{"compound": "RhCsF4", "space_group": "I4/mcm", "method": "r2SCAN meta-GGA", "magnetic moment [μB per atom]": 0.00}
{"compound": "Na4BaI5", "space_group": "P4/nmm", "method": "r2SCAN meta-GGA", "magnetic moment [μB per atom]": 0.10}
{"compound": "Sn3V2Ti3", "space_group": "P63/mcm", "method": "r2SCAN meta-GGA", "magnetic moment [μB per atom]": 0.00}
{"compound": "ZnAl2Se4", "space_group": "Fd-3m", "method": "DFT (PBE)", "magnetic moment [μB per atom]": 0.00}
{"compound": "CdPt2Sr", "space_group": "Cmcm", "method": "DFT (PBE)", "magnetic moment [μB per atom]": 0.00}
{"compound": "Hg3Tm", "space_group": "P63/mmc", "method": "r2SCAN meta-GGA", "remark": "4f moments left out", "magnetic moment [μB per atom]": 0.00}
{"compound": "zinc silicate", "space_group": "I-42d", "method": "DFT (PBE)", "magnetic moment [μB per atom]": 0.00}
{"compound": "ZnKP", "space_group": "P63/mmc", "method": "LAK", "magnetic moment [μB per atom]": 0.00}
{"compound": "Mg2PbCl6", "space_group": "P-31m", "method": "r²SCAN+rVV10", "magnetic moment [μB per atom]": 0.00}
{"compound": "Nb3Mg2F15", "space_group": "P2/m", "method": "r2SCAN meta-GGA", "remark": "the magnetic order is undecided", "magnetic moment [μB per atom]": 0.20}
{"compound": "strontium orthosilicate", "space_group": "I4/mmm", "method": "r2SCAN meta-GGA", "magnetic moment [μB per atom]": 0.00}
{"compound": "RhRu", "space_group": "P-6m2", "method": "DFT (PBE)", "magnetic moment [μB per atom]": 0.00}
{"compound": "BaAg2CsTe4", "space_group": "I4mm", "method": "r2SCAN meta-GGA", "magnetic moment [μB per atom]": 0.00}
{"compound": "Pd3Ag2O8", "space_group": "C2/m", "method": "r2SCAN meta-GGA", "remark": "the magnetic order is undecided", "magnetic moment [μB per atom]": 0.01}
{"compound": "CaTe2O5", "space_group": "P21/c", "method": "r2SCAN meta-GGA", "magnetic moment [μB per atom]": 0.00}
{"compound": "NbGaBr8", "space_group": "Pmmn", "method": "r²SCAN+rVV10", "magnetic moment [μB per atom]": 0.00}
{"compound": "SnNi5CeSi2", "space_group": "Cmcm", "method": "r2SCAN meta-GGA", "remark": "the magnetic order is undecided", "magnetic moment [μB per atom]": 0.12}
{"compound": "Al2BeS4", "space_group": "Fd-3m", "method": "r2SCAN meta-GGA", "magnetic moment [μB per atom]": 0.00}
{"compound": "Bi2Ba2O2Se3", "space_group": "C2/m", "method": "DFT (PBE)", "magnetic moment [μB per atom]": 0.00}
{"compound": "MgBaTe2", "space_group": "P2/m", "method": "HSEsol", "magnetic moment [μB per atom]": 0.00}
{"compound": "Li6GeO", "space_group": "R-3m", "method": "r2SCAN meta-GGA", "magnetic moment [μB per atom]": 0.00}
{"compound": "sodium nitrite", "space_group": "Imm2", "method": "HSE06 hybrid DFT", "magnetic moment [μB per atom]": 0.00}
{"compound": "manganese nickel nitride antiperovskite", "method": "r2SCAN meta-GGA", "magnetic moment [μB per atom]": 0.00}
{"compound": "GaAgSiS4", "space_group": "I222", "method": "HSEsol", "magnetic moment [μB per atom]": 0.00}
{"compound": "Bi3Ag2Pd", "space_group": "P63/mcm", "method": "r2SCAN meta-GGA", "magnetic moment [μB per atom]": 0.00}
{"compound": "MnTcAs", "space_group": "Ama2", "method": "r2SCAN meta-GGA", "magnetic moment [μB per atom]": 1.28}
{"compound": "InPt2Lu", "space_group": "Fm-3m", "method": "r2SCAN meta-GGA", "magnetic moment [μB per atom]": 0.00}
{"compound": "HgMg2As2", "space_group": "P3m1", "method": "r²SCAN+rVV10", "magnetic moment [μB per atom]": 0.00}
{"compound": "uranium sesquioxide", "space_group": "P-3m1", "method": "r²SCAN+U", "magnetic moment [μB per atom]": 0.00}
{"compound": "Co3ZnS4", "space_group": "I-42m", "method": "r2SCAN meta-GGA", "magnetic moment [μB per atom]": 0.00}
{"compound": "In3SiH3Te3", "space_group": "Cm", "method": "r2SCAN meta-GGA", "magnetic moment [μB per atom]": 0.00}
{"compound": "UPtRa2O6", "space_group": "I4/m", "method": "r²SCAN+rVV10", "magnetic moment [μB per atom]": 0.00}